crystal, system, method, remark, "Ir 4f7/2 binding energy (referenced to the Fermi level, calibrated to one measured line) [eV]", binding energy offset of the iridium 4f7/2 photoemission peak from the substrate's own peak [eV]
Ir(111) with a quarter monolayer of O adsorbed at fcc hollows in a (2×2) pattern, "surface Ir atom (bonded to 9 Ir, and to C of the adsorbate; 1.2 Å below the adsorbate-free surface's top heavy atom; one of 2 alike) beside intact adsorbed C2H2, at a coverage of 0.98/nm²", RPBE ΔSCF on r2SCAN+rVV10 geometries, a bond of the surface opens, 60.43, -0.38